DFT results

[DFT-PBEsol] α-cristobalite SiO2(101) with a single-silanol density of 4.9 nm⁻², band of the bend of OH bonded to B (mixed with the Si-O stretch of O bonded to B and Si; B-O stretch of O bonded to B and Si; the higher in wavenumber of 2 such; one mode per cell) at the reacting site before the step B-O-H* + HfCl4 → B-O-HfCl3* + HCl (earlier: BCl3 binds at O-H and loses Cl as HCl, then H2O replaces the grafted group's Cl with OH, releasing HCl (twice)), 1.6 nm² cell (remark: not checked against measurements): IR intensity per cell with the field normal to the surface = 62 km/mol